WZn2Ag in P4/mmm
functional: DFT-r2SCAN
remark: doubtful
mean magnitude of the group velocity on the Fermi surface: 7.835 10⁵ m/s

La2InGe in P4/mmm
functional: DFT-PBEsol
remark: doubtful
mean magnitude of the group velocity on the Fermi surface: 3.461 10⁵ m/s

PtAg3 in Pm-3m
functional: vdW-DF2
mean magnitude of the group velocity on the Fermi surface: 8.917 10⁵ m/s

GaNb in Cmcm, biaxially strained by -1.5% in the (010) plane, cell otherwise fixed
functional: rSCAN
mean magnitude of the group velocity on the Fermi surface: 4.749 10⁵ m/s

LiMg2Ni in P4/mmm, at the lattice parameters of Mg2PdNi
functional: DFT (LDA)
remark: doubtful
mean magnitude of the group velocity on the Fermi surface: 6.523 10⁵ m/s

Br2La in R3m, -1.2% equibiaxial strain in (0001)
functional: DFT (LDA)
mean magnitude of the group velocity on the Fermi surface: 1.129 10⁵ m/s

SZr in P4/nmm, +0.8% equibiaxial strain in (110)
functional: rSCAN
remark: doubtful
mean magnitude of the group velocity on the Fermi surface: 4.734 10⁵ m/s

AuInGa2 in P4/mmm
functional: DFT-r2SCAN
remark: doubtful
mean magnitude of the group velocity on the Fermi surface: 9.967 10⁵ m/s

AgAl3 in Pmmm
functional: DFT-PBEsol
remark: doubtful
mean magnitude of the group velocity on the Fermi surface: 11.45 10⁵ m/s

Al2SbAs in P4/mmm, -1.2% uniaxial strain along [110]
functional: r2SCAN+SOC
remark: doubtful
mean magnitude of the group velocity on the Fermi surface: 6.089 10⁵ m/s

CrFeNb2 in Fm-3m
functional: WC
remark: doubtful
mean magnitude of the group velocity on the Fermi surface: 2.773 10⁵ m/s

MgPt2Ti in P4/mmm
functional: DFT (LDA)
remark: doubtful
mean magnitude of the group velocity on the Fermi surface: 3.991 10⁵ m/s

AgCdSn in I4mm
functional: BEEF-vdW
remark: doubtful
mean magnitude of the group velocity on the Fermi surface: 10.63 10⁵ m/s

AgLi2Zn in P4/mmm, 6 GPa
functional: HISS
remark: doubtful
mean magnitude of the group velocity on the Fermi surface: 9.909 10⁵ m/s

AuPbAs in P3m1
functional: DFT-PBEsol
remark: doubtful
mean magnitude of the group velocity on the Fermi surface: 9.436 10⁵ m/s

GaZn2 in P-3m1
functional: r2SCAN-L
mean magnitude of the group velocity on the Fermi surface: 11.59 10⁵ m/s

L12 CrPt3, -0.75% equibiaxial strain in (001)
functional: DFT-r2SCAN
remark: doubtful
mean magnitude of the group velocity on the Fermi surface: 3.114 10⁵ m/s

AgGa2W in P4/mmm
functional: DFT-PBEsol
remark: doubtful
mean magnitude of the group velocity on the Fermi surface: 6.225 10⁵ m/s

AlMgPt2 in P4/mmm
functional: DFT-r2SCAN
remark: doubtful
mean magnitude of the group velocity on the Fermi surface: 9.920 10⁵ m/s

AuB in P4/nmm, at the lattice parameters of IrB
functional: DFT-HSE06
remark: doubtful
mean magnitude of the group velocity on the Fermi surface: 7.676 10⁵ m/s

LiRh in P-6m2
functional: r2SCAN+rVV10
remark: doubtful
mean magnitude of the group velocity on the Fermi surface: 3.635 10⁵ m/s

Pt3Cd in Pm-3m
functional: HISS
remark: doubtful
mean magnitude of the group velocity on the Fermi surface: 5.285 10⁵ m/s

AgInSe2 in P3m1
functional: DFT-r2SCAN
remark: doubtful
mean magnitude of the group velocity on the Fermi surface: 2.798 10⁵ m/s

AgPtSc2 in P4/mmm
functional: TM
mean magnitude of the group velocity on the Fermi surface: 5.222 10⁵ m/s